Simulation summary

compound, case, functional, remark, spin density integrated over the atom's Voronoi cell [electrons]
Si-I, "nearest-neighbor C_Si–S_Si pair, charge +1, spin 1/2, about C3v symmetry, nucleus: Si with 4 Si at 2.36 Å, 7.19 Å from the atom with the most spin, mean of 3 alike", DD-PBE0 on HSE06 geometries, sensitive to the k-mesh, 0.007